Crystal  System  Theory  Remark  s-orbital spin population in the atom's PAW sphere [electrons]  Atomic p spin population (PAW sphere) [electrons]  d-orbital spin population in the atom's PAW sphere [electrons]
low-density amorphous InGaZnO4 (5.53 g/cm³)  In atom (neighbours O at 2.14, 2.19, 2.19, 2.23, 2.32 and 2.33 Å; nearest metal Zn at 3.04 Å; 4.88 Å from the defect) at an O vacancy (charge +1; the missing O was bonded to 3 In; nearest metals In at 1.9 Å, In at 2.0 Å, In at 2.6 Å, Ga at 2.9 Å and In at 3.1 Å)  HSE06 on r²SCAN geometries  a learned potential made the glass; this form is never the stable one in HSE06  0.003  0.001  0.001
amorphous ternary oxide containing gallium and zinc in a mole ratio of 5 to 1  Ga atom (neighbours O at 1.82, 1.86, 1.89 and 1.89 Å; nearest metal Ga at 3.08 Å; 3.97 Å from the defect) at an O vacancy (charge +1; the missing O was bonded to 3 Ga and 1 Zn; nearest metals Ga at 1.6 Å, Ga at 1.9 Å, Zn at 2.6 Å, Ga at 2.8 Å and Ga at 3.6 Å)  LAK on r²SCAN geometries  a learned potential made the glass; this form is never the stable one in HSE06  0.004  0.004  0.001